Calculated properties

PBEsol run on Al5N3As2 (space group C2) finished: average volume per atom = 14.3 Å3/atom